{"formula": "pristine (0001) facet of α-phase Al2O3", "case": "Cl atom (bonded to Al of the surface) of the adsorbed product of the step MoCl5 → MoCl4* + Cl*, coverage 0.73 per nm²", "xc": "r2SCAN+rVV10", "remark": "the product may have lower forms", "bond length Cl-Al (to the surface) [Å]": 2.12, "height above the adsorbate-free surface's top heavy atom [Å]": 2.8}
{"formula": "(0001) surface of AlN with three fluorine atoms for every four outermost aluminum atoms", "case": "Cl atom (in AlCl2; bonded to Al) of reacted AlCl3 (split into AlCl2 (on Al and F) and Cl (on Al)), coverage 1.00 per nm²", "xc": "r2SCAN+rVV10", "remark": "the slab has an unscreened polarization field; other products may be lower", "bond length Cl-Al [Å]": 2.04, "height above the adsorbate-free surface's top heavy atom [Å]": 3.0}
{"formula": "bare RuAl(110)", "case": "Cl atom (bonded to Al and 2 Ru of the surface) of reacted SiCl2 (split into ClSi (on Al and Ru) and Cl (on Al and Ru)), coverage 1.00 per nm²", "xc": "r2SCAN+rVV10", "remark": "other products may be lower", "bond length Cl-Al (to the surface) [Å]": 2.43, "shortest bond length Cl-Ru (to the surface) [Å]": 2.47, "longest bond length Cl-Ru (to the surface) [Å]": 2.48, "height above the adsorbate-free surface's top heavy atom [Å]": 1.9}